Simulation summary

- GaP in F-43m, Si substituting for P at the P-core 60° perfect dislocation, Burgers vector 1/2⟨110⟩, line along ⟨110⟩, glide plane (111), core structure: glide set, with a 5/7 ring and a single period, one defect per 15.4 Å of line: DFT (r2SCAN) shortest interatomic distance from Si in the bulk crystal (charge state -1) 2.35 Å, net charge on the silicon atom from Löwdin population analysis, for the bulk defect with total charge -1 -0.08 e